Simulation summary

When Mo3Ir (Pm-3n, No. 223) (relaxed using the r2SCAN functional) is calculated with HSE06 + Boltzmann transport with a constant relaxation time (remark: the same calculation in r2SCAN missed its lab check on Hall coefficients for a constant mean free path; the lattice has imaginary phonons at 295 K in one or more functionals; the mean Hall coefficient's sign depends on the scattering that is assumed), the weak-field ordinary Hall coefficient at 295 K is -2.45 ×10⁻¹⁰ m³/C.
When Y2Ir3Ge5 (Ibam, No. 72) (r2SCAN cell and atomic positions, with b > a > c) is calculated with LAK + Boltzmann transport with a constant relaxation time (remark: the same calculation in r2SCAN missed its lab check on Hall coefficients for a constant mean free path), the ordinary low-field Hall coefficient R_H for B ∥ a at 295 K (negative for electrons) is 4.93 ×10⁻¹⁰ m³/C, the normal Hall coefficient at 295 K (low field along b, negative for n-type conduction) is -0.575 ×10⁻¹⁰ m³/C, the 295 K low-field ordinary Hall coefficient (B along c, electrons negative, holes positive) is 14.7 ×10⁻¹⁰ m³/C and the direction-averaged ordinary low-field Hall coefficient R_H at 295 K (negative for electrons) is 6.36 ×10⁻¹⁰ m³/C.
When YAuAl (Pnma) (r2SCAN structure, axes b < a < c) is calculated with r2SCAN + Boltzmann transport with a constant relaxation time (remark: this method missed its lab check on Hall coefficients for a constant mean free path; a component's sign depends on the scattering that is assumed; so anisotropic that a polycrystal's value can lie far from the mean), the ordinary low-field Hall coefficient R_H for B ∥ a at 295 K (negative for electrons) is 6.77 ×10⁻¹⁰ m³/C, the normal Hall coefficient at 295 K (low field along b, negative for n-type conduction) is 1.34 ×10⁻¹⁰ m³/C, the 295 K low-field ordinary Hall coefficient (B along c, electrons negative, holes positive) is 3.35 ×10⁻¹⁰ m³/C and the direction-averaged ordinary low-field Hall coefficient R_H at 295 K (negative for electrons) is 3.82 ×10⁻¹⁰ m³/C.
We ran LAK + Boltzmann transport with a constant mean free path on Ca5Ge3 (I4/mcm) (r2SCAN structure) (remark: the same calculation in r2SCAN missed its lab check; the structure isn't fully relaxed; its Fermi surface is small, so slight doping could change this greatly; a component's sign depends on the scattering that is assumed) and found that its ordinary low-field Hall coefficient R_H for B ∥ a at 295 K (negative for electrons) is 33.0 ×10⁻¹⁰ m³/C, its 295 K low-field ordinary Hall coefficient (B along c, electrons negative, holes positive) is -111 ×10⁻¹⁰ m³/C and its direction-averaged ordinary low-field Hall coefficient R_H at 295 K (negative for electrons) is -14.9 ×10⁻¹⁰ m³/C.
When Y5Si3H (P63/mcm, No. 193) (relaxed using the r2SCAN functional) is calculated with PBEsol + Boltzmann transport with a constant relaxation time (remark: the same calculation in r2SCAN missed its lab check on Hall coefficients for a constant mean free path; a lower, magnetic state may exist; the mean Hall coefficient's sign depends on the scattering that is assumed; so anisotropic that a polycrystal's value can lie far from the mean), the ordinary low-field Hall coefficient R_H for B ∥ a at 295 K (negative for electrons) is -11.6 ×10⁻¹⁰ m³/C, the 295 K low-field ordinary Hall coefficient (B along c, electrons negative, holes positive) is 22.8 ×10⁻¹⁰ m³/C and the direction-averaged ordinary low-field Hall coefficient R_H at 295 K (negative for electrons) is -0.153 ×10⁻¹⁰ m³/C.
We ran LAK + Boltzmann transport with a constant relaxation time on PbTa3S6 (P63/mcm) (r2SCAN structure) (remark: the same calculation in r2SCAN missed its lab check on Hall coefficients for a constant mean free path; so anisotropic that a polycrystal's value can lie far from the mean) and found that its ordinary low-field Hall coefficient R_H for B ∥ a at 295 K (negative for electrons) is 6.86 ×10⁻¹⁰ m³/C, its 295 K low-field ordinary Hall coefficient (B along c, electrons negative, holes positive) is 15.1 ×10⁻¹⁰ m³/C and its direction-averaged ordinary low-field Hall coefficient R_H at 295 K (negative for electrons) is 9.62 ×10⁻¹⁰ m³/C.
We ran HSE06 + Boltzmann transport with a constant mean free path on YCuAl (P-62m, No. 189) (relaxed using the r2SCAN functional) (remark: the same calculation in r2SCAN missed its lab check) and found that its ordinary low-field Hall coefficient R_H for B ∥ a at 295 K (negative for electrons) is 1.21 ×10⁻¹⁰ m³/C, its 295 K low-field ordinary Hall coefficient (B along c, electrons negative, holes positive) is 1.14 ×10⁻¹⁰ m³/C and its direction-averaged ordinary low-field Hall coefficient R_H at 295 K (negative for electrons) is 1.19 ×10⁻¹⁰ m³/C.
We ran LAK + Boltzmann transport with a constant mean free path on NbBe3 (R-3m, No. 166) (relaxed using the r2SCAN functional) (remark: the same calculation in r2SCAN missed its lab check) and found that its ordinary low-field Hall coefficient R_H for B ∥ a at 295 K (negative for electrons) is -3.35 ×10⁻¹⁰ m³/C, its 295 K low-field ordinary Hall coefficient (B along c, electrons negative, holes positive) is -3.51 ×10⁻¹⁰ m³/C and its direction-averaged ordinary low-field Hall coefficient R_H at 295 K (negative for electrons) is -3.41 ×10⁻¹⁰ m³/C.
When YPd2Sn (Fm-3m) (r2SCAN structure) is calculated with r2SCAN + SOC + Boltzmann transport with a constant mean free path (remark: the same calculation in r2SCAN missed its lab check; the lattice has imaginary phonons at 295 K in one or more functionals), the weak-field ordinary Hall coefficient at 295 K is 3.60 ×10⁻¹⁰ m³/C.
We ran r2SCAN + Boltzmann transport with a constant mean free path on skutterudite rhodium triphosphide (relaxed using the r2SCAN functional) (remark: this method missed its lab check; its Fermi surface is small, so slight doping could change this greatly; the mean Hall coefficient's sign depends on the scattering that is assumed; the bands' parts of the mean Hall coefficient nearly cancel, so unequal scattering could change even its sign) and found that its weak-field ordinary Hall coefficient at 295 K is -78.3 ×10⁻¹⁰ m³/C.
We ran HSE06 + Boltzmann transport with a constant relaxation time on LiCu2Ge (Fm-3m, No. 225) (relaxed using the r2SCAN functional) (remark: the same calculation in r2SCAN missed its lab check on Hall coefficients for a constant mean free path) and found that its weak-field ordinary Hall coefficient at 295 K is 1.36 ×10⁻¹⁰ m³/C.
We ran r2SCAN + SOC + Boltzmann transport with a constant mean free path on LuIr3B2 (P6/mmm, No. 191) (relaxed using the r2SCAN functional) (remark: the same calculation in r2SCAN missed its lab check; the mean Hall coefficient's sign depends on the scattering that is assumed; so anisotropic that a polycrystal's value can lie far from the mean) and found that its ordinary low-field Hall coefficient R_H for B ∥ a at 295 K (negative for electrons) is 1.62 ×10⁻¹⁰ m³/C, its 295 K low-field ordinary Hall coefficient (B along c, electrons negative, holes positive) is -2.86 ×10⁻¹⁰ m³/C and its direction-averaged ordinary low-field Hall coefficient R_H at 295 K (negative for electrons) is 0.130 ×10⁻¹⁰ m³/C.
When alpha-Ti2Be17 (relaxed using the r2SCAN functional) is calculated with HSE06 + Boltzmann transport with a constant relaxation time (remark: the same calculation in r2SCAN missed its lab check on Hall coefficients for a constant mean free path), the ordinary low-field Hall coefficient R_H for B ∥ a at 295 K (negative for electrons) is 4.27 ×10⁻¹⁰ m³/C, the 295 K low-field ordinary Hall coefficient (B along c, electrons negative, holes positive) is 1.53 ×10⁻¹⁰ m³/C and the direction-averaged ordinary low-field Hall coefficient R_H at 295 K (negative for electrons) is 3.36 ×10⁻¹⁰ m³/C.
When β-Mn-type Mo3Re2C (relaxed using the r2SCAN functional) is calculated with HSE06 + Boltzmann transport with a constant mean free path (remark: the same calculation in r2SCAN missed its lab check), the weak-field ordinary Hall coefficient at 295 K is -0.925 ×10⁻¹⁰ m³/C.
When ScCd7 (Cmcm, No. 63) (r²SCAN meta-GGA geometry, axes labelled b, c, a from longest to shortest) is calculated with r2SCAN + Boltzmann transport with a constant mean free path (remark: this method missed its lab check; the mean Hall coefficient's sign depends on the scattering that is assumed; the bands' parts of the mean Hall coefficient nearly cancel, so unequal scattering could change even its sign), the ordinary low-field Hall coefficient R_H for B ∥ a at 295 K (negative for electrons) is 1.15 ×10⁻¹⁰ m³/C, the normal Hall coefficient at 295 K (low field along b, negative for n-type conduction) is -0.391 ×10⁻¹⁰ m³/C, the 295 K low-field ordinary Hall coefficient (B along c, electrons negative, holes positive) is 1.34 ×10⁻¹⁰ m³/C and the direction-averaged ordinary low-field Hall coefficient R_H at 295 K (negative for electrons) is 0.698 ×10⁻¹⁰ m³/C.
When beta-PdBi2 (relaxed using the r2SCAN functional) is calculated with r2SCAN + Boltzmann transport with a constant relaxation time (remark: this method missed its lab check on Hall coefficients for a constant mean free path; without dispersion, so weakly bound layers or chains may lie too far apart; the lattice has imaginary phonons at 295 K in one or more functionals), the ordinary low-field Hall coefficient R_H for B ∥ a at 295 K (negative for electrons) is -1.01 ×10⁻¹⁰ m³/C, the 295 K low-field ordinary Hall coefficient (B along c, electrons negative, holes positive) is -1.77 ×10⁻¹⁰ m³/C and the direction-averaged ordinary low-field Hall coefficient R_H at 295 K (negative for electrons) is -1.26 ×10⁻¹⁰ m³/C.
We ran r2SCAN + SOC + Boltzmann transport with a constant mean free path on Sc3RuC4 (Immm) (r2SCAN structure, axes a < b < c) (remark: the same calculation in r2SCAN missed its lab check; the lattice has imaginary phonons at 295 K in one or more functionals; the mean Hall coefficient's sign depends on the scattering that is assumed; so anisotropic that a polycrystal's value can lie far from the mean) and found that its ordinary low-field Hall coefficient R_H for B ∥ a at 295 K (negative for electrons) is -0.356 ×10⁻¹⁰ m³/C, its normal Hall coefficient at 295 K (low field along b, negative for n-type conduction) is 5.63 ×10⁻¹⁰ m³/C, its 295 K low-field ordinary Hall coefficient (B along c, electrons negative, holes positive) is 1.79 ×10⁻¹⁰ m³/C and its direction-averaged ordinary low-field Hall coefficient R_H at 295 K (negative for electrons) is 2.36 ×10⁻¹⁰ m³/C.
We ran HSE06 + Boltzmann transport with a constant relaxation time on Pt2ZrIn (Fm-3m, No. 225) (relaxed using the r2SCAN functional) (remark: the same calculation in r2SCAN missed its lab check on Hall coefficients for a constant mean free path; the lattice has imaginary phonons at 295 K in one or more functionals) and found that its weak-field ordinary Hall coefficient at 295 K is 0.269 ×10⁻¹⁰ m³/C.
When fcc nickel hydride is calculated with PBEsol + Boltzmann transport with electron-phonon scattering (remark: the same calculation in r2SCAN missed its lab check on Hall coefficients for a constant mean free path), the weak-field ordinary Hall coefficient at 295 K is -0.159 ×10⁻¹⁰ m³/C and the phonon-limited Hall mobility μ_H at 295 K is 4.0 cm2/V·s.
When CsC8 (cesium graphite) (P6/mmm, No. 191) (relaxed using the r2SCAN functional) is calculated with LAK + Boltzmann transport with a constant relaxation time (remark: the same calculation in r2SCAN missed its lab check on Hall coefficients for a constant mean free path; so anisotropic that a polycrystal's value can lie far from the mean), the ordinary low-field Hall coefficient R_H for B ∥ a at 295 K (negative for electrons) is -4.89 ×10⁻¹⁰ m³/C, the 295 K low-field ordinary Hall coefficient (B along c, electrons negative, holes positive) is 2.35 ×10⁻¹⁰ m³/C and the direction-averaged ordinary low-field Hall coefficient R_H at 295 K (negative for electrons) is -2.48 ×10⁻¹⁰ m³/C.
When HfCuGa (P63/mmc, No. 194) (relaxed using the r2SCAN functional) is calculated with r2SCAN + SOC + Boltzmann transport with a constant relaxation time (remark: the same calculation in r2SCAN missed its lab check on Hall coefficients for a constant mean free path; the lattice has imaginary phonons at 295 K in one or more functionals), the ordinary low-field Hall coefficient R_H for B ∥ a at 295 K (negative for electrons) is 0.298 ×10⁻¹⁰ m³/C, the 295 K low-field ordinary Hall coefficient (B along c, electrons negative, holes positive) is 5.18 ×10⁻¹⁰ m³/C and the direction-averaged ordinary low-field Hall coefficient R_H at 295 K (negative for electrons) is 1.93 ×10⁻¹⁰ m³/C.
When Ta2Be (I4/mcm, No. 140) (relaxed using the r2SCAN functional) is calculated with r2SCAN + SOC + Boltzmann transport with a constant relaxation time (remark: the same calculation in r2SCAN missed its lab check on Hall coefficients for a constant mean free path), the ordinary low-field Hall coefficient R_H for B ∥ a at 295 K (negative for electrons) is 0.878 ×10⁻¹⁰ m³/C, the 295 K low-field ordinary Hall coefficient (B along c, electrons negative, holes positive) is 4.91 ×10⁻¹⁰ m³/C and the direction-averaged ordinary low-field Hall coefficient R_H at 295 K (negative for electrons) is 2.22 ×10⁻¹⁰ m³/C.
We ran HSE06 + Boltzmann transport with a constant mean free path on L10 VRh (relaxed using the r2SCAN functional) (remark: the same calculation in r2SCAN missed its lab check; the lattice has imaginary phonons at 295 K in one or more functionals) and found that its ordinary low-field Hall coefficient R_H for B ∥ a at 295 K (negative for electrons) is 0.962 ×10⁻¹⁰ m³/C, its 295 K low-field ordinary Hall coefficient (B along c, electrons negative, holes positive) is 0.446 ×10⁻¹⁰ m³/C and its direction-averaged ordinary low-field Hall coefficient R_H at 295 K (negative for electrons) is 0.790 ×10⁻¹⁰ m³/C.
When α-gold monoselenide (r2SCAN-optimized geometry with lattice parameters b < c < a) is calculated with LAK + Boltzmann transport with a constant relaxation time (remark: the same calculation in r2SCAN missed its lab check on Hall coefficients for a constant mean free path; without dispersion, so weakly bound layers or chains may lie too far apart; its Fermi surface is small, so slight doping could change this greatly; a component's sign depends on the scattering that is assumed; so anisotropic that a polycrystal's value can lie far from the mean; numerically unsure, as it hardly conducts in one direction), the direction-averaged ordinary low-field Hall coefficient R_H at 295 K (negative for electrons) is 6.15 ×10⁻¹⁰ m³/C.